First-principles data

Calculations on rock-salt hafnium monocarbide (space group #225) with HSE06, corrected for spin-orbit coupling yield a ΔHf of -1.0 eV atom⁻¹. In the lab, HfC (Fm-3m) shows a formation enthalpy of -209.6 kJ/mol, or -1.086 eV/atom.

With vdW-DF-cx, we obtain for CsCl-type TmAu (space group Pm-3m) a ΔHf of -0.9 eV atom⁻¹.